Computed values

vacancy-ordered double perovskite Br6Rb2Te in Fm-3m, no. 225, electrons by HSE06+SOC → S (900 K, doping 1e+18 cm⁻³) -639 μV K⁻¹, S (900 K, doping 1e+19 cm⁻³) -441 μV K⁻¹, S (900 K, doping 1e+20 cm⁻³) -248 μV K⁻¹, S (900 K, doping 1e+21 cm⁻³) -77 μV K⁻¹
RhAsP in P21/c, electrons by r2SCAN+SOC (remark: The undoped crystal's own electrons and holes change the coefficient by 10 μV/K or more up to 10¹⁹ per cm³ at 600 K and up to 10²⁰ at 900 K, and the second set's often at heavier doping and lower temperature too. Those values, of which some even have their sign reversed, hang on the gap, and on giving electrons and holes the same relaxation time. r2SCAN usually makes a gap too narrow. HSE06 gives these bands a gap of 0.87 eV) → S (900 K, doping 1e+18 cm⁻³) 212 μV K⁻¹, S (900 K, doping 1e+19 cm⁻³) 7 μV K⁻¹, S (900 K, doping 1e+20 cm⁻³) -402 μV K⁻¹, S (900 K, doping 1e+21 cm⁻³) -231 μV K⁻¹
BaAgAuSiTe4 in C2, electrons by r2SCAN+SOC (remark: The undoped crystal's own electrons and holes change the coefficient by 10 μV/K or more up to 10¹⁸ per cm³ at 300 K, up to 10¹⁹ at 600 K and up to 10²⁰ at 900 K, and the second set's often at heavier doping and lower temperature too. Those values, of which some even have their sign reversed, hang on the gap, and on giving electrons and holes the same relaxation time. r2SCAN usually makes a gap too narrow. HSE06 gives these bands a gap of 0.44 eV) → S (900 K, doping 1e+18 cm⁻³) 12 μV K⁻¹, S (900 K, doping 1e+19 cm⁻³) -69 μV K⁻¹, S (900 K, doping 1e+20 cm⁻³) -171 μV K⁻¹, S (900 K, doping 1e+21 cm⁻³) -72 μV K⁻¹
rhombohedral Li8O6Pb in R-3, no. 148, holes by r2SCAN+SOC → S (900 K, doping 1e+18 cm⁻³) 886 μV K⁻¹, S (900 K, doping 1e+19 cm⁻³) 687 μV K⁻¹, S (900 K, doping 1e+20 cm⁻³) 489 μV K⁻¹, S (900 K, doping 1e+21 cm⁻³) 291 μV K⁻¹
half-Heusler RuSbV, holes by r2SCAN+SOC (remark: The undoped crystal's own electrons and holes change the coefficient by 10 μV/K or more up to 10¹⁹ per cm³ at 600 K and up to 10²⁰ at 900 K, and the second set's often at heavier doping and lower temperature too. Those values, of which some even have their sign reversed, hang on the gap, and on giving electrons and holes the same relaxation time. HSE06 gives these bands a gap of 1.05 eV) → S (900 K, doping 1e+18 cm⁻³) -21 μV K⁻¹, S (900 K, doping 1e+19 cm⁻³) 38 μV K⁻¹, S (900 K, doping 1e+20 cm⁻³) 322 μV K⁻¹, S (900 K, doping 1e+21 cm⁻³) 228 μV K⁻¹
monoclinic Hf3O8Sn in P2, no. 3, electrons by HSE06+SOC → S (900 K, doping 1e+18 cm⁻³) -662 μV K⁻¹, S (900 K, doping 1e+19 cm⁻³) -465 μV K⁻¹, S (900 K, doping 1e+20 cm⁻³) -272 μV K⁻¹, S (900 K, doping 1e+21 cm⁻³) -115 μV K⁻¹
LiBiO2 in Ibam, holes by HSE06+SOC → S (900 K, doping 1e+18 cm⁻³) 712 μV K⁻¹, S (900 K, doping 1e+19 cm⁻³) 514 μV K⁻¹, S (900 K, doping 1e+20 cm⁻³) 316 μV K⁻¹, S (900 K, doping 1e+21 cm⁻³) 131 μV K⁻¹
Na2HgO2 in I4/mmm, holes by HSE06+SOC → S (900 K, doping 1e+18 cm⁻³) 868 μV K⁻¹, S (900 K, doping 1e+19 cm⁻³) 669 μV K⁻¹, S (900 K, doping 1e+20 cm⁻³) 471 μV K⁻¹, S (900 K, doping 1e+21 cm⁻³) 274 μV K⁻¹
monoclinic Ga4O8Ti in C2/m, no. 12, electrons by r2SCAN+SOC → S (900 K, doping 1e+18 cm⁻³) -741 μV K⁻¹, S (900 K, doping 1e+19 cm⁻³) -542 μV K⁻¹, S (900 K, doping 1e+20 cm⁻³) -344 μV K⁻¹, S (900 K, doping 1e+21 cm⁻³) -142 μV K⁻¹
luzonite-type InGa3P4 in P-43m, holes by r2SCAN+SOC → S (900 K, doping 1e+18 cm⁻³) 689 μV K⁻¹, S (900 K, doping 1e+19 cm⁻³) 491 μV K⁻¹, S (900 K, doping 1e+20 cm⁻³) 296 μV K⁻¹, S (900 K, doping 1e+21 cm⁻³) 123 μV K⁻¹
orthorhombic P4Sr5 in Cmce, no. 64, holes by r2SCAN+SOC (remark: The undoped crystal's own electrons and holes change the coefficient by 10 μV/K or more up to 10¹⁸ per cm³ at 900 K, and the second set's often at heavier doping and lower temperature too. Those values hang on the gap, and on giving electrons and holes the same relaxation time. r2SCAN usually makes a gap too narrow. HSE06 gives these bands a gap of 1.49 eV) → S (900 K, doping 1e+18 cm⁻³) 384 μV K⁻¹, S (900 K, doping 1e+19 cm⁻³) 444 μV K⁻¹, S (900 K, doping 1e+20 cm⁻³) 252 μV K⁻¹, S (900 K, doping 1e+21 cm⁻³) 78 μV K⁻¹
hexagonal CCdFO3Rb in P-6c2, no. 188, electrons by r2SCAN+SOC → S (900 K, doping 1e+18 cm⁻³) -563 μV K⁻¹, S (900 K, doping 1e+19 cm⁻³) -366 μV K⁻¹, S (900 K, doping 1e+20 cm⁻³) -181 μV K⁻¹
orthorhombic OSn in Pbcm, no. 57, holes by HSE06+SOC → S (900 K, doping 1e+18 cm⁻³) 793 μV K⁻¹, S (900 K, doping 1e+19 cm⁻³) 595 μV K⁻¹, S (900 K, doping 1e+20 cm⁻³) 397 μV K⁻¹, S (900 K, doping 1e+21 cm⁻³) 201 μV K⁻¹
hexagonal BaOTeZn in P63mc, no. 186, electrons by r2SCAN+SOC → S (900 K, doping 1e+18 cm⁻³) -570 μV K⁻¹, S (900 K, doping 1e+19 cm⁻³) -376 μV K⁻¹, S (900 K, doping 1e+20 cm⁻³) -208 μV K⁻¹, S (900 K, doping 1e+21 cm⁻³) -103 μV K⁻¹
orthorhombic AlScSe3 in Ama2, no. 40, holes by HSE06+SOC → S (900 K, doping 1e+18 cm⁻³) 606 μV K⁻¹, S (900 K, doping 1e+19 cm⁻³) 408 μV K⁻¹, S (900 K, doping 1e+20 cm⁻³) 217 μV K⁻¹, S (900 K, doping 1e+21 cm⁻³) 82 μV K⁻¹
cubic S4TaTl3 in I-43m, no. 217, electrons by r2SCAN+SOC → S (900 K, doping 1e+18 cm⁻³) -669 μV K⁻¹, S (900 K, doping 1e+19 cm⁻³) -472 μV K⁻¹, S (900 K, doping 1e+20 cm⁻³) -281 μV K⁻¹, S (900 K, doping 1e+21 cm⁻³) -132 μV K⁻¹